Calculated properties

Task: estimate the CCSD(T)//ωB97X-D3(BJ) result for the gas-phase dissociative ionization e⁻ + GeMe(OH)2 → Ge(OH)2 + CH3⁺ + 2 e⁻ (remark: not checked against measurements).
Answer: thermochemical threshold energy at 0 K 10.77 eV

Q: What does CCSD(T)//ωB97X-D3(BJ) give for the gas-phase dissociative electron attachment e⁻ + SiMe2(OH)2 → SiMe(OH)2⁻ + CH3 (remark: not checked against measurements)?
A: The thermochemical threshold energy at 0 K is 2.96 eV.

Q: What does ωB97M-V//ωB97X-D3(BJ) give for the polar dissociation of an isolated ZrOF molecule to ZrF⁺ and O⁻ by electron impact (remark: not checked against measurements)?
A: The thermochemical threshold energy at 0 K is 12.82 eV.

Q: What does r2SCAN-D4//ωB97X-D3(BJ) give for the gas-phase ion-pair formation e⁻ + Ta(NtBu)(OH) → Ta(NtBu)⁺ + OH⁻ + e⁻ (remark: not checked against measurements; a ground state's spin is unsure)?
A: The thermochemical threshold energy at 0 K is 10.29 eV.